Computed values

Within HSE06, an As dangling bond (backed by two Ga) with added F near the interface of Al2O3 on As-terminated GaAs(001) (at a depth of 0.7 Å in GaAs, measured from interface 1 between its upper As-terminated (001) face and Al2O3) (remark: one site in one model; shallow levels aren't counted; a lower structure may be missing; the passivant doesn't stay bonded at the defect; the defect moves or rebonds away from this site) is found to have a thermodynamically stable charge state for all Fermi levels in the GaAs gap of 0.00 e.